NbZr3C4 (space group R-3m) | r2SCAN | phonon-limited resistivity at 300 K along the best direction in r2SCAN, with any correction for spin-orbit coupling: 36.15 μΩ cm